HSE06 on r²SCAN geometries run on a-InGaZnO4 (low density, 4.75 g/cc), Ga atom (bonded to 4 O; 3.09 Å from the defect) at interstitial H (charge -1; as a hydroxyl; nearest metals Ga at 2.3 Å, Zn at 2.4 Å, In at 2.6 Å, Zn at 2.9 Å and In at 3.0 Å) (remark: such values missed their lab check; a learned potential made the glass; metals trap two of the electrons, and in HSE06 such forms are almost never as stable as charge +1; the sign means little, as η is near 1) finished: quadrupole coupling C_Q of ⁷¹Ga = 14.5 MHz
LAK on r²SCAN geometries run on amorphous Ga2O3 (a-Ga2O3), Ga atom (bonded to 5 O at 1.85 to 2.15 Å) (the higher in coupling of 2 such), defect-free, quenched sample 2 (remark: such values missed their lab check; a learned potential made the glass) finished: quadrupole coupling C_Q of ⁷¹Ga = -11.0 MHz
r²SCAN with semicore states run on amorphous In-Ga-Zn oxide (In:Ga:Zn = 2:1:1), Ga atom (bonded to 4 O at 1.80 to 1.93 Å) (the lower in coupling of 2 such), defect-free, quenched sample 6 (remark: such values missed their lab check; a learned potential made the glass) finished: quadrupole coupling C_Q of ⁷¹Ga = 26.2 MHz
HSE06 on r²SCAN geometries run on amorphous In-Ga-Zn-O (In:Ga:Zn = 1:1:2), Ga atom (bonded to 4 O; 2.81 Å from the defect) at an O vacancy holding two H (charge +2; as one H on metal and a hydroxyl; the missing O was bonded to 1 In and 3 Zn; nearest metals Zn at 2.0 Å, Zn at 2.0 Å, In at 2.1 Å, Zn at 2.4 Å and Zn at 3.6 Å) (remark: such values missed their lab check; a learned potential made the glass) finished: quadrupole coupling C_Q of ⁷¹Ga = -29.4 MHz
r²SCAN with semicore states run on amorphous In-Ga-Zn-O (In:Ga:Zn = 1:3:2), Ga atom (bonded to 4 O at 1.85 to 1.88 Å) (the higher in coupling of 2 such), defect-free, quenched sample 7 (remark: such values missed their lab check; a learned potential made the glass) finished: quadrupole coupling C_Q of ⁷¹Ga = 17.4 MHz